When monoclinic Ni2Ca2Ge (C2/c) is calculated with SevenNet-l3i5 (machine-learned potential), the V/N is 19 Å³ per atom.